## ordered Mg0.75Zn0.25Ag (I4/mmm, No. 139)
DFT (r2SCAN) results
unscreened intraband plasma energy: 8.25 eV
lowest unscreened intraband plasma energy over electric-field directions: 8.04 eV
lowest-energy plasmon: 8.06 eV
plasmonic quality factor −ε1/ε2 at 633 nm: 0.56
fraction of incident sunlight absorbed by an opaque specimen: 20 %
daylight transmission at 10 nm thickness: 25 %

## MgZr2Ga2 (P4/mbm, No. 127)
DFT (r2SCAN) results
unscreened intraband plasma energy: 2.01 eV
lowest unscreened intraband plasma energy over electric-field directions: 1.94 eV
lowest-energy plasmon: 15.20 eV
plasmonic quality factor −ε1/ε2 at 633 nm: 0.12
fraction of incident sunlight absorbed by an opaque specimen: 45 %
daylight transmission at 10 nm thickness: 26 %

## Ca3Au2 (R-3, No. 148)
DFT (r2SCAN) results
unscreened intraband plasma energy: 2.96 eV
lowest unscreened intraband plasma energy over electric-field directions: 2.82 eV
lowest-energy plasmon: 8.01 eV
plasmonic quality factor −ε1/ε2 at 633 nm: 1.2
fraction of incident sunlight absorbed by an opaque specimen: 31 %
daylight transmission at 10 nm thickness: 47 %

## HoCu2Ge2 (I4/mmm, No. 139)
DFT (r2SCAN) results
unscreened intraband plasma energy: 4.78 eV
lowest unscreened intraband plasma energy over electric-field directions: 4.44 eV
lowest-energy plasmon: 16.35 eV
plasmonic quality factor −ε1/ε2 at 633 nm: 0.11
fraction of incident sunlight absorbed by an opaque specimen: 44 %
daylight transmission at 10 nm thickness: 31 %

## ScHf4Zr3N8 (R-3m, No. 166)
DFT (r2SCAN) results
unscreened intraband plasma energy: 6.96 eV
lowest-energy plasmon: 3.14 eV
extent of the optically clear region above the plasmon energy: 0.09 eV
plasmonic quality factor −ε1/ε2 at 633 nm: 8.1
fraction of incident sunlight absorbed by an opaque specimen: 12 %
daylight transmission at 10 nm thickness: 69 %

## Al12Si (Im-3, No. 204)
DFT (r2SCAN) results
unscreened intraband plasma energy: 7.93 eV
lowest-energy plasmon: 16.05 eV
plasmonic quality factor −ε1/ε2 at 633 nm: 2.8
fraction of incident sunlight absorbed by an opaque specimen: 8 %
daylight transmission at 10 nm thickness: 8 %
average interband ε₂ between 800 and 2500 nm: 157

## ScWRu2 (P4/mmm)
DFT (r2SCAN) results
unscreened intraband plasma energy: 4.17 eV
lowest unscreened intraband plasma energy over electric-field directions: 2.75 eV
lowest-energy plasmon: 10.51 eV
fraction of incident sunlight absorbed by an opaque specimen: 42 %
daylight transmission at 10 nm thickness: 13 %
width of the hyperbolic region: 0.00 eV

## Sc2RhIn (P4/mmm, No. 123)
DFT (r2SCAN) results
unscreened intraband plasma energy: 4.11 eV
lowest unscreened intraband plasma energy over electric-field directions: 4.06 eV
lowest-energy plasmon: 12.38 eV
fraction of incident sunlight absorbed by an opaque specimen: 46 %
daylight transmission at 10 nm thickness: 29 %
width of the hyperbolic region: 0.00 eV

## Co8In (I4/mmm, No. 139)
DFT (r2SCAN) results
unscreened intraband plasma energy: 5.62 eV
lowest unscreened intraband plasma energy over electric-field directions: 5.29 eV
lowest-energy plasmon: 12.75 eV
plasmonic quality factor −ε1/ε2 at 633 nm: 0.54
fraction of incident sunlight absorbed by an opaque specimen: 30 %
daylight transmission at 10 nm thickness: 21 %

## Pd6Cu2Ag (P-6m2, No. 187)
DFT (r2SCAN) results
unscreened intraband plasma energy: 6.19 eV
lowest unscreened intraband plasma energy over electric-field directions: 4.61 eV
plasmonic quality factor −ε1/ε2 at 633 nm: 0.57
fraction of incident sunlight absorbed by an opaque specimen: 31 %
daylight transmission at 10 nm thickness: 27 %
width of the hyperbolic region: 0.00 eV

## Ti3CuAl2C (Fd-3m, No. 227)
DFT (r2SCAN) results
unscreened intraband plasma energy: 1.39 eV
lowest-energy plasmon: 17.67 eV
fraction of incident sunlight absorbed by an opaque specimen: 46 %
daylight transmission at 10 nm thickness: 24 %
average interband ε₂ between 800 and 2500 nm: 36

## La2PtGa8 (P4/mmm, No. 123)
DFT (r2SCAN) results
unscreened intraband plasma energy: 4.60 eV
lowest unscreened intraband plasma energy over electric-field directions: 2.99 eV
lowest-energy plasmon: 13.56 eV
plasmonic quality factor −ε1/ε2 at 633 nm: 0.19
fraction of incident sunlight absorbed by an opaque specimen: 32 %
daylight transmission at 10 nm thickness: 15 %